Calculated properties

Formula, Symmetry, Method, Lowest optical phonon at the zone centre (negative if imaginary) [cm⁻¹]
Bi2Pd4Ca3, C2/m, PET-OMat-S (machine-learned potential), 33.40
AlAu2Ca, R-3m, PBEsol, 83.17
Al2AgAu2Mg, P-3m1, PBEsol, 60.66
PtPS, P2_13, PBEsol, 97.02
Ga2GeS, I-42d, PBEsol, 69.77
InHf4C2As, P-6m2, PBEsol, 62.30
SrAg3Ga2, C2/m, PBEsol, 44.23
Co3MoSi5, P3m1, PBEsol, 113.2
CoFeTaTi, F-43m, EAM (force field), 178.6
AgSr2, C2/m, r2SCAN, 53.37
Cu2SiSe3, Cmc21, PBEsol, 47.54
Y2S2Se, Immm, SevenNet-l3i5 (machine-learned potential), 56.15
CdSbSe2I, C2/m, PET-OMAD-S (machine-learned potential), 25.66
Sr3AsBi, Pmmn, PBEsol, 10.37
PtRu6Ta5, Immm, MACE-MPA-0 (machine-learned potential), 85.05
In2RhIr, Fm-3m, PBEsol, 114.9
InHg2RbTe4, I222, PBEsol, 20.22
CrHf2N3, Immm, PBEsol, 135.2
Cu4Mg2Ca, I4/mmm, PBEsol, -39.46
ordered PbS0.6Se0.4, I4/mmm, PBEsol, 22.57
Ru2AuAl3, P4/mmm, PBEsol, 78.65
Hf6VAs2, P-62m, PET-MAD-S 1.6 (machine-learned potential), 80.97
ordered Zr0.5Ti0.5I2, Cm, MACE-MPA-0+D3(BJ) (machine-learned potential), 58.51
Sc2Te3, C2/m, PBEsol, 64.79